DFT results

Crystal, Case, Theory, Remark, Result
bare m-HfO2(001) surface, "N atom (bonded to N, and to Hf of the surface) of intact adsorbed N2, coverage 0.95 per nm²", r2SCAN on r2SCAN+rVV10 geometries, "the surface is metastable, as it has a lower form", ground-state Bader charge of N -0.37 e
am-InGaZnO4 with a surface OH concentration of 6.9 per nm², "N atom (in C12H33N4Zr; bonded to 2 C and Zr; one of 2 alike) of reacted Zr(NEtMe)4 (turned into C12H33N4Zr (with H from the slab, on Ga and O)), coverage 0.43 per nm²", r2SCAN on r2SCAN+rVV10 geometries, "one small patch, and a learned potential made the glass; the surface is metastable, as it has a lower form; other products may be lower", ground-state Bader charge of N -1.27 e; atoms-in-molecules (AIM) charge on N with the core vacancy present and its charge counted -1.20 e; Bader electron gain ΔN of the adsorbate in response to core ionization (overestimates the transferred charge) 0.18; range of initial-state N 1s core-level shifts among like atoms (max − min) 0.12 eV